1. ordered Ba0.5Sr0.5Al4 (P4/mmm): r²SCAN, from the optical spectrum plasma frequency ωp of the free electrons 3.93 eV
2. TaNbN2Cl2 (Pmm2): r²SCAN+rVV10, from the optical spectrum plasma frequency ωp of the free electrons 3.89 eV
3. Mg6AuGa2 (P-62m): r²SCAN, from the optical spectrum plasma frequency ωp of the free electrons 5.23 eV
4. SrAu (Pm-3m), wavelength: 633, thickness: 10: PBEsol, from the optical spectrum plasma frequency ωp of the free electrons 6.19 eV
5. Mg4Hg3P2 (I4/mmm): r²SCAN, from the optical spectrum plasma frequency ωp of the free electrons 6.05 eV
6. Pd2HgTl (Fm-3m), wavelength: 633, thickness: 10: PBEsol, from the optical spectrum plasma frequency ωp of the free electrons 7.17 eV
7. MgHf2S4 (P2/m): r²SCAN, from the optical spectrum plasma frequency ωp of the free electrons 3.98 eV
8. Ba5Cu42P10 (P4/mmm), wavelength: 800, thickness: 10: r²SCAN, from the optical spectrum plasma frequency ωp of the free electrons 4.84 eV